AlF3 adsorbed on the W(110) surface by RPBE//rev-vdW-DF2 (remark: the same calculation in rev-vdW-DF2 missed its lab check) -> adsorption energy E_ads (negative = bound) -1.31 eV, formation energy, ΔE_form, using solid Al, HF gas and H2 gas as references -4.82 eV
tricarbonyl(2,3-dimethylbutadiene)ruthenium adsorbed on bare TiN(100), 0.86 intact molecules per nm² by rev-vdW-DF2 (remark: the same calculation in r2SCAN+rVV10 missed its lab check) -> adsorption energy (negative if bound) -1.27 eV
(2,4-dimethylpentadienyl)(ethylcyclopentadienyl)ruthenium adsorbed on hydroxylated monoclinic ZrO2(-111), with 4.5 bridging OH per nm², 0.75 intact molecules per nm² by rev-vdW-DF2//r²SCAN+rVV10 (remark: not checked against measurements) -> adsorption energy (negative if bound) -0.85 eV
C2H2 adsorbed on bare NiSi(010), in the setting Pnma, whose b is the shortest axis, coverage 0.89 per nm², intact by rev-vdW-DF2 (remark: not checked against measurements; the thin slab distorts; the surface is metastable, as it has a lower form) -> adsorption energy (negative if bound) -2.77 eV
phenol adsorbed on bare Ir(111), coverage 0.98 per nm², intact by vdW-DF2 (remark: the same calculation in r2SCAN+rVV10 missed its lab check) -> adsorption energy (negative if bound) -0.29 eV
SiCl3F on (110)-oriented tetragonal MoSi2 with a mixed Mo/Si terminating layer by rev-vdW-DF2 (remark: this method missed its lab check) -> adsorption energy E_ads (negative = bound) -1.79 eV, formation energy ΔEf with respect to gaseous HF, SiH4, HCl and H2 -5.43 eV
thiophene adsorbed on amorphous SiO2 with 4.1 F per nm², 0.69 intact molecules per nm² by ωB97M-V//r²SCAN+rVV10 (remark: not checked against measurements; one small patch, and a learned potential made the glass; the surface is metastable, as it has a lower form) -> adsorption energy (negative if bound) -0.55 eV
Al(CH3CH(CH2)CH3)2Cl adsorbed on Al-terminated Al3Ta(110) by optB88-vdW//rev-vdW-DF2 (remark: the same calculation in rev-vdW-DF2 missed its lab check; a pose with a barely broken bond is lower; some starts fell apart, so it may be short-lived) -> adsorption energy E_ads (negative = bound) -1.78 eV, formation energy ΔEf with respect to solid aluminum and gaseous CH4, HCl and H2 1.99 eV